Simulation summary

Formula & Case & Theory & Remark & Arrhenius desorption activation energy of the intact molecule at 250 °C [eV] & Decadic logarithm of the molecular desorption rate constant in s⁻¹ at 150 °C & Decadic logarithm of the molecular desorption rate constant in s⁻¹ at 250 °C & Decadic logarithm of the molecular desorption rate constant in s⁻¹ at 350 °C & Decadic logarithm of the molecular desorption rate constant in s⁻¹ at 450 °C \\
\hline
amorphous HfO2 with no terminating surface groups & tetrakis(tert-butoxo)hafnium adsorbed, supercell area of 1.19 nm² & transition-state theory on HSE06-D3(BJ)//r2SCAN+rVV10 & not checked against measurements; crowded by its periodic images; one patch of a glass that a learned potential made & 3.77 & -21.1 & -12.5 & -6.7 & -2.5 \\